Compound	Symmetry	Functional	Result
AlIn5SbAs5	P1	r2SCAN	average nearest-neighbor distance around Al (CN = 4) 2.573 Å
Ba2AlTe4	P21/m	r2SCAN	average nearest-neighbor distance around Al (CN = 4) 2.621 Å
ordered In0.5AlGa0.5PBi	Amm2	r2SCAN	average nearest-neighbor distance around Al (CN = 4) 2.571 Å
CaAlGa3O7	P1	r2SCAN	average nearest-neighbor distance around Al (CN = 4) 1.767 Å
Ag2Zn2AlGaTe6	P1	HSE06	average nearest-neighbor distance around Al (CN = 4) 2.643 Å
Ca3Al2GaSi2NbO14	C2	r2SCAN	average nearest-neighbor distance around Al (CN = 4) 1.771 Å; average nearest-neighbor distance around Ga (CN = 4) 1.843 Å
ordered In0.5Al0.5GaO3	Cm	HSE06	average nearest-neighbor distance around Al (CN = 4) 1.925 Å; average nearest-neighbor distance around Ga (CN = 4) 1.850 Å
ordered In0.25Al0.75As0.25Sb0.75	Pm	r2SCAN	average nearest-neighbor distance around Al (CN = 4) 2.638 Å